LiNi6O6F [I4/mmm]
functional: r2SCAN+U
m* of holes parallel to the (001) plane: 0.70 m0

C19H16BrP [P21, monoclinic]
functional: r2SCAN+rVV10
hole effective mass mh* at 12° to the [10−1] axis: 1.4 m0
hole effective mass mh* at 16° to the [101] axis: 6.4 m0
hole effective mass along [010]: 9.9 m0

CaTiF6 [C2/m, monoclinic]
functional: r2SCAN meta-GGA
hole effective mass along [010]: 4.6 m0
hole effective mass along [001]: 4.8 m0
mh* (⊥ bc plane): 31 m0

ZnNiSnF6 [P312, trigonal]
functional: r2SCAN+U
m* of holes parallel to the (001) plane: 1.7 m0
hole effective mass along [001]: 1.5 m0